At the HSE06 level, H_O (one H on an O site) in amorphous In-Ga-Zn oxide with In:Ga:Zn = 1:2:1 (per-site values, averaged) (remark: a learned potential made the glass; not checked against measurements; in r2SCAN it would probably ionise first at some sites) shows an E$_a$,min of the single hop from H on metal to hydroxyl, q = +1 of 1.31 eV and a ΔE‡ of the lowest-barrier H hop among metals, defect charge +1 of 1.64 eV.
At the optB88-vdW//r2SCAN+rVV10 level, the reaction MoCl5 → MoCl5* (between the inhibitors) at a full inhibitor layer of trimethoxy(propyl)silane (bound by Si(nPr)(OMe)3 → SiC6H15O3* + ½ H2; 1.8 per nm²) on Pt (111), bare (1.67 nm² surface unit cell) (remark: not checked against measurements; the inhibitors move aside, over an unknown barrier; the top may be a constrained point on the way into the layer) shows a ΔE‡ relative to the separated reactants of -0.90 eV.
According to transition-state theory on optB88-vdW//r2SCAN+rVV10, the reaction Hhfac → C5HF6O2* + H* (by C-H scission; Hhfac = hexafluoroacetylacetone (enol)) on Mo (110), bare (1.12 nm² supercell, gas pressure 10 Pa) (remark: r2SCAN+rVV10 missed its lab check on sticking probabilities; assumes that the H is carried off) has a log10 of the net rate per site in s⁻¹ at 150 °C, ignoring competing reactions of 4.2, a log10 of the net rate per site in s⁻¹ at 250 °C, ignoring competing reactions of 4.2, a log10 of the net rate per site in s⁻¹ at 350 °C, ignoring competing reactions of 4.2 and a log10 of the net rate per site in s⁻¹ at 450 °C, ignoring competing reactions of 4.1.
According to HSE06 ΔSCF on r2SCAN geometries, the P-vacancy pair ($\mathrm{P_{Si}}$–$\mathrm{Vac_{N}}$) in β-Si$_3$N$_4$ in No. 176 (charge 0, on the N site with 3 Si at 1.73 to 1.74 Å, atom: N with 1 P at 1.72 Å and 2 Si at 1.74 to 1.76 Å, 1.7 Å from the defect) (remark: such values missed their lab check) has a nitrogen 1s core-electron binding energy minus its value at the same site in the defect-free lattice of 0.34 eV and a N 1s core-level binding energy shift relative to the average over N sites in the perfect crystal of 0.44 eV.
According to rev-vdW-DF2, the Sn_Al defect in the topmost plane of the Al-terminated (110) surface of Al$_3$Ti has a perpendicular height of tin measured from the outermost atoms of the clean surface of 0.24 Å, a Sn displacement from the ideal lattice site of 0.24 Å, a nearest-neighbor Sn–Al distance of 2.80 Å, a nearest-neighbor Sn–Ti distance of 2.94 Å, a Bader effective charge of Sn of -0.95 e and a largest atomic displacement in the host lattice of 0.09 Å.
At the rev-vdW-DF2 level, cyclo[CH2CH2CH2CH2CH] adsorbed on Si-terminated hexagonal MoSi2(10-11) (remark: this method missed its lab check) shows a formation energy (reference species: CH$_4$(g), H$_2$(g)) of 3.13 eV.
At the r2SCAN level, interstitial hydrogen close to the interface of nitridated SiO$_2$ on the polar faces of 4H-SiC (1.9 Å inside amorphous SiO$_2$ from interface 1 between nitrided SiO$_2$ and the (0001) Si face of 4H-SiC, coordinated by 1 N (q = +1) or 1 Si (q = -1)) (remark: one site in one model; a metastable level in HSE06; the same calculation in HSE06 missed its lab check) shows an E(0/-1) − E$_V$ in terms of the 4H-SiC valence band edge of 0.50 eV.
According to PBEsol + Boltzmann transport with a constant mean free path, YCo$_2$B$_2$ in No. 139 (DFT-r2SCAN optimised crystal structure) (remark: the same calculation in r2SCAN missed its lab check) has a single-band carrier concentration at 295 K from the absolute value of the mean R$_H$ of 2.94 ×10²² cm⁻³ and a carrier Hall mobility normalised to a mean free path of 1 nm at 295 K of 1.49 cm2/V·s.
According to rev-vdW-DF2, SiH2OH adsorbed on Si-terminated Mo5Si3(110) has a minimum adsorbate–surface Si–Mo distance of 2.47 Å, a minimum adsorbate–surface H–Mo distance of 1.81 Å, an O–H bond distance in the adsorbate of 0.97 Å, an O–Si bond distance in the adsorbate of 1.66 Å and a longest intra-adsorbate Si-H bond length of 1.66 Å.
At the HSE06 on r2SCAN geometries level, an O atom (bonded to 2 In, 1 Ga and 1 Zn; 2.79 Å from the defect) at interstitial H (charge -1; as a hydroxyl; nearest metals In at 2.5 Å, In at 2.7 Å, Zn at 2.8 Å, In at 2.8 Å and In at 3.1 Å) in reduced-density amorphous InGaZnO$_4$ (ρ = 5.24 g cm⁻³) (remark: such values missed their lab check; a learned potential made the glass; metals trap two of the electrons, and in HSE06 such forms are almost never as stable as charge +1; includes a lasting rearrangement of the glass) shows a NQCC C_Q for ¹⁷O of 2.87 MHz.
At the r2SCAN+rVV10 level, a Hf atom (in C12H15HfO; bonded to O and 10 C, and to O of the surface) of the adsorbed product of the step O-Hf(MeCp)2(OMe)* + H2O + H2O → O-Hf(MeCp)2(OH)* + MeOH + H2O (earlier: Hf(MeCp)2Me(OMe) binds at O-H and loses Me as CH4) on α-cristobalite SiO$_2$(101) slab with single (Q3) silanols at a coverage of 4.9 nm⁻² (adsorbed at a surface density of 0.61 × 10¹⁴ per cm²) (remark: the product may have lower forms) shows a hafnium–oxygen bond length of 2.04 Å, a d$_{min}$(Hf–C) of 2.49 Å, a distance from Hf to its farthest bonded C neighbor of 2.57 Å, a length of the Hf-O bond to the substrate of 1.98 Å and a z coordinate relative to the highest non-hydrogen atom of the slab without adsorbate of 2.0 Å.
At the HSE06 on r2SCAN geometries level, an O atom (bonded to 1 Ga and 3 Zn; 2.91 Å from the defect) at an O vacancy (charge +2; the missing O was bonded to 2 Ga and 2 Zn; nearest metals Ga at 1.8 Å, Ga at 2.4 Å, Zn at 2.5 Å, Zn at 2.8 Å and Zn at 2.8 Å) in amorphous Ga-Zn-O with Ga:Zn = 1:1 (remark: such values missed their lab check; a learned potential made the glass; includes a lasting rearrangement of the glass) shows a NQCC C_Q for ¹⁷O of -2.33 MHz.